First-principles data

When Bi2O3 (11-1) on top of BP (110) is calculated with r2SCAN+rVV10 with HSE06 band edges, the hole barrier from the film into the substrate is -0.805 eV and the electron barrier from the substrate into the film is 0.305 eV.
We ran r2SCAN+rVV10 with HSE06 band edges on F-43m GaSb(110) on Fdd2 Au2O3(010) and found that its hole barrier from the film into the substrate is 1.13 eV and its electron barrier from the substrate into the film is -0.756 eV.
When MgAl2C2 (10-11) on top of monoclinic HfO2 (10-1) is calculated with r2SCAN+rVV10 with HSE06 band edges, the hole barrier from the film into the substrate is 3.15 eV and the electron barrier from the substrate into the film is 0.0106 eV.
We ran r2SCAN+rVV10 with HSE06 band edges on Th2N2Te (103) on top of cubic GeTe (110) and found that its hole barrier from the film into the substrate is -0.657 eV and its electron barrier from the substrate into the film is 1.11 eV.
We ran r2SCAN+rVV10 with HSE06 band edges on In2Se3 (10-10) on top of AlAs (110) and found that its hole barrier from the film into the substrate is -0.549 eV and its electron barrier from the substrate into the film is -0.664 eV.
When Pna21 MgSiN2(100) on P63/mmc MoTe2(0001) is calculated with r2SCAN+rVV10 with HSE06 band edges, the hole barrier from the film into the substrate is -1.13 eV and the electron barrier from the substrate into the film is 3.25 eV.
When TlAsS2 (001) on top of monoclinic Ga2O3 (100) is calculated with r2SCAN+rVV10 with HSE06 band edges, the hole barrier from the film into the substrate is 1.91 eV and the electron barrier from the substrate into the film is -0.103 eV.
When SrS (100) on top of cubic ZnS (100) is calculated with r2SCAN+rVV10 with HSE06 band edges, the hole barrier from the film into the substrate is -0.140 eV and the electron barrier from the substrate into the film is -0.127 eV.